Computed values

According to PBEsol, Ga3Pt2 (space group P-3m1, trigonal) has a density of 12.23 g/cm³, a mean distance to the nearest neighbour of 2.523 Å, a lattice constant a of 4.245 Å, a lattice constant c of 5.214 Å and a mean distance from the Pt site to its 11 nearest neighbours of 2.717 Å. When it is measured, a = 4.22, c = 5.17 Å (D5_13). According to PBEsol, L12 Al3Zr (space group Pm-3m, cubic) has a density of 4.238 g/cm³, a mean distance to the nearest neighbour of 2.878 Å, a lattice constant a of 4.071 Å and a mean distance from the Al site to its 12 nearest neighbours of 2.878 Å. As measured, it has a = 4.08 Å (L1_2). As measured, Al3Zr (tetragonal, I4/mmm) has a density of 4.1 g/cm³. At the PBEsol level, Zr2Si (space group I4/mcm) shows a density of 6.182 g/cm³, a mean distance to the nearest neighbour of 2.744 Å, a lattice constant a of 6.555 Å, a lattice constant c of 5.265 Å and a mean distance from the Zr site to its 15 nearest neighbours of 3.184 Å. Experiment gives it a density of 5.99 g/cm³ (tetragonal, theoretical density) and a = 6.568 Å (CuAl2 type). According to r²SCAN, LiO2Tl (space group I41/amd, tetragonal) has a density of 8.476 g/cm³, a mean distance to the nearest neighbour of 2.257 Å, a lattice constant a of 4.574 Å, a lattice constant c of 9.115 Å and a mean distance from the Tl site to its 6 nearest neighbours of 2.274 Å. When it is measured, a = 4.547, c = 9.255 Å (β, tetragonal α-LiFeO2 type, X-ray diffraction). According to PBEsol, zinc-blende AlP (ε_biax = -1.6% in the (110) plane) has a density of 2.401 g/cm³, a mean distance to the nearest neighbour of 2.345 Å, a shortest distance from P to its first shell of neighbours of 2.345 Å, a longest distance from P to its first shell of neighbours of 2.361 Å and a strain normal to the (110) plane of 1.133 %. When unstrained AlP (cubic, F-43m) is measured, the density is 2.4 g/cm³ (300 K). At the r²SCAN level, RhRu (space group P4/mmm, tetragonal) (remark: doubtful) shows a density of 12.40 g/cm³. According to PBEsol, 2H-AsIn has a density of 5.580 g/cm³, a mean distance to the nearest neighbour of 2.635 Å, a lattice constant a of 4.297 Å, a lattice constant c of 7.062 Å and a mean distance from the As site to its 4 nearest neighbours of 2.637 Å. Experiment gives it a = 4.274 Å (wurtzite). Experiment gives AsIn (phase not stated) a density of 5.67 g/cm³ (single crystal, 4 K). At the PBEsol level, Al2MgO4 spinel (uniaxially strained by -2% along [001]) shows a density of 3.568 g/cm³, a mean distance to the nearest neighbour of 1.911 Å, a shortest distance from O to its first shell of neighbours of 1.906 Å, a longest distance from O to its first shell of neighbours of 1.941 Å and a mean transverse strain of 0.748 %. In experiments on unstrained Al2MgO4 (spinel, Fd-3m), the density is 3.6 g/cm³ (298 K). At the PBEsol level, AlBP2 (space group P3m1, trigonal) shows a density of 2.628 g/cm³, a mean distance to the nearest neighbour of 2.079 Å, a lattice constant a of 3.486 Å, a lattice constant c of 5.989 Å and a mean distance from the P site to its first shell of neighbours of 2.132 Å. At the PBEsol level, Bi2Se3TeTl2 (space group Cm, monoclinic) shows a density of 8.250 g/cm³, a mean distance to the nearest neighbour of 3.019 Å, a lattice constant a of 15.17 Å, a lattice constant b of 4.305 Å, a lattice constant c of 7.442 Å and a β of the conventional cell of 99.24 °. According to PBEsol, Zr (space group Fm-3m) has a density of 6.818 g/cm³, a mean distance to the nearest neighbour of 3.156 Å, a lattice constant a of 4.463 Å and a shortest distance from Zr to another atom of 3.156 Å. When Zr (hcp, P63/mmc) is measured, the density is 6.49 g/cm³ (298 K). At the PBEsol level, AlGa2 (space group Fm-3m, cubic) shows a density of 4.773 g/cm³, a mean distance to the nearest neighbour of 2.659 Å, a lattice constant a of 6.141 Å and a mean distance from the Al site to its 8 nearest neighbours of 2.659 Å.